crystal	space group	case	theory	remark	defect formation enthalpy ΔH_f [eV]
BaSi₆	No. 63	neutral B in an interstitial position, 28-atom cell, Si-rich	HSE06	doubtful: it includes the strain energy of another functional's geometry	1.77
CaPd4Al6	P-6m2	neutral Al vacancy (11-fold site), 33-atom cell, from the pure elements	PBEsol	-	2.12
ZnK₃F₆	No. 87	neutral Li in an interstitial position, 30-atom cell, from the pure elements	vdW-DF3-opt1	doubtful: it includes the strain energy of another functional's geometry	-4.91
Ni₃BaGe₂	No. 194	neutral antisite Ge on the Ni sublattice (12-fold site), 36-atom cell, from the pure elements	r2SCAN+rVV10	-	0.31